DFT results

## bixbyite In2O3(111) fluorinated to 3.4 bridge-bonded F atoms nm⁻², F atom (in F5Mo; bonded to Mo; one of 3 alike) of reacted MoF6 (split into F5MoO (with O from the slab, on In) and F (on In)), surface coverage 0.56 nm⁻²
r²SCAN ΔSCF on r²SCAN+rVV10 geometries results
remark: its lab check passed, but had no case like this; other products may be lower; less sure, as electrons probably drifted into a level that the hole pulls down
core-level F 1s binding energy (from the vacuum level of the adsorbate-free surface, calibrated to one measured line): 691.23 eV

## H interstitial in amorphous In-Sn-Zn-O (In:Sn:Zn = 3:1:2), S2 (145-atom structural model)
DD-PBE0 results
remark: a learned potential made the glass; the activation energy is too high, to judge by measurements on In-Ga-Zn oxides
long-range migration barrier from the deepest site (charge +1): 1.05 eV

## AlAs (F-43m) at a substitutional Te doping level of 6.8×10²⁰ cm⁻³ (As-site dopant fraction x = 3.12%), periodically doped with neutral impurities, r2SCAN cell parameters from before doping, excluding SOC
r2SCAN results
remark: not checked against measurements
Fermi level above the conduction band edge (undoped host with as many electrons in rigid bands): 0.328 eV
density of states at the Fermi level (undoped host with as many electrons in rigid bands): 3.6e+21 per eV per cm³

## MoN in Pnma, Br at a vacancy trap on the Mo sublattice, Br in a Mo vacancy surrounded by 5 Mo and 6 N, N host atoms displaced from ideal sites, vacancy creation included, Br supplied from Br2 gas, removed Mo to pure Mo
RPBE on rescaled r²SCAN geometries results
remark: not checked against measurements; the defect's cell may have distorted, which slightly raises its energy; the small cell strains the trapped impurity, raising its energy
solution energy (without zero-point energy): 6.38 eV
solution energy (with zero-point energy from r2SCAN): 6.41 eV